Simulation summary

Crystal & Symmetry & Case & Functional & Nuclear quadrupole coupling constant (NQCC) of gallium-69 [MHz] & η & Local spin population from Voronoi analysis [electrons] & net s-electron spin within the atom's projector augmented-wave sphere [electrons] & Np↑ − Np↓ in the atom's PAW sphere [electrons] \\
\hline
wurtzite GaN & P63mc & Cd on Ga's site next to Mn on Ga's site, charge +1, spin 1, about Cs symmetry, nucleus: Ga with 4 N at 1.92 to 2.01 Å, 3.22 Å from the atom with the most spin, mean of 2 alike & HSE06 & 29.0 & 0.24 & 0.009 & 0.003 & 0.006 \\